According to r2SCAN, monoclinic NiCo4 in #11 has a formation enthalpy of 0.0 eV per atom.
According to r²SCAN+U, orthorhombic Cu3GeSi2O9 in #51 has a modulus of rigidity of 29 GPa and a Young's modulus (Y) of 73 GPa.
At the r2SCAN level, monoclinic YGe3N3 in #5 shows a volume of 16 Å³/atom.
At the r2SCAN level, cubic NiCo2Ge in #216 shows a mass density of 8.94 g cm⁻³, an E_hull (compound itself excluded from the hull) of 115 meV atom⁻¹, a crystal binding energy relative to isolated atoms of 4.49 eV per atom and a DOS(EF) of 0.80 per eV per atom.